Calculated properties

Calculations on the initial complex formed between GeH(OH)3 and H2O in the gas phase before protolytic cleavage to Ge(OH)4 and H2 (singlet state) with ωB97X-D3(BJ) yield a H-H distance (bond that the reaction forms) of 4.22 Å and a H-H Mayer bond order (bond that the reaction forms) of 0.00.

Calculations on the reactant complex of the gas-phase protolysis TaH2Cp2Cl + HCl → TaHCp2Cl2 + H2 (singlet state) with ωB97X-D3(BJ) yield a H-H distance (bond that the reaction forms) of 2.70 Å and a H-H Mayer bond order (bond that the reaction forms) of 0.00.